Computed values

## FrK2Ag3Sb2 (R-3m, No. 166)
r2SCAN meta-GGA results
volume per atom: 33.3 Å³/atom

## Ga4Al2N5As (Cm, No. 8)
DFT (PBEsol) results
remark: doubtful
electronic density of states near the Fermi level (within about 0.4 eV): 0.047 states/eV per atom

## La2FePdGe4 (Amm2, No. 38), spins antiparallel between neighbouring (100) planes
r2SCAN meta-GGA results
electronic density of states near the Fermi level (within about 0.4 eV): 0.493 states/eV per atom
largest single-site spin moment (m_max): 2.442 Bohr magnetons
total energy with respect to the ferromagnetically initialised solution: -60.53 meV per Fe atom

## Ca2Ni4AgAs3 (P-4m2, No. 115)
DFT (PBEsol) results
electronic density of states near the Fermi level (within about 0.2 eV): 0.537 states/eV per atom
Hill shear modulus: 35.85 GPa
modulus of elasticity (Hill average): 97.32 GPa
elastic constant C11: 170.4 GPa
elastic constant C12: 58.63 GPa
elastic constant C13: 103.5 GPa